Simulation summary

Formula & Symmetry & Theory & Remark & Net magnetic moment [μB/atom] \\
\hline
VMoAl$_3$Si & C2, monoclinic & DFT-r2SCAN & - & 0.0 \\
Ca$_4$Sb$_6$O$_{19}$ & I23, cubic & DFT-r2SCAN & - & 0.0 \\
KLiSn2 & I41/acd & r2SCAN+rVV10 & - & 0.0 \\
BeSi$_3$As$_2$ & I$\bar{4}$m2, tetragonal & DFT-r2SCAN & - & 0.0 \\
FeTaO$_4$ & P2/c, monoclinic & r2SCAN+U & - & 0.0 \\
BaSrLaIn5As6 & P3m1 & r2SCAN+rVV10 & - & 0.0 \\
CsRbLa$_2$Th$_2$Ti$_2$O$_{12}$ & P1, triclinic & DFT-r2SCAN & - & 0.0 \\
KNb$_3$Mo$_2$O$_{14}$ & R$\bar{3}$m, rhombohedral & DFT-HSE06 & - & 0.0 \\
rock-salt AmTe & - & r2SCAN+rVV10 & - & 3.5 \\
Ba$_3$Ga$_3$NbSi$_2$O$_{14}$ & P321, trigonal & DFT-r2SCAN & - & 0.0 \\
Pt$_2$Ga$_2$Al & P3m1, trigonal & r2SCAN+rVV10 & - & 0.0 \\
Zr$_2$CCl$_2$ & P$\bar{3}$m1, trigonal & DFT-r2SCAN & - & 0.0 \\
Cr$_8$PaSn$_8$As$_7$O$_{48}$ & C2, monoclinic & r2SCAN+U & the magnetic order is undecided & 0.0 \\
Ag$_2$InTe$_3$ & Imm2, orthorhombic & DFT-r2SCAN & - & 0.0 \\
Si$_2$O$_3$Cl$_2$ & R$\bar{3}$, rhombohedral & r2SCAN+rVV10 & - & 0.0 \\
Na$_3$LaH$_2$O$_2$ & I4/mmm, tetragonal & DFT-HSE06 & - & 0.0 \\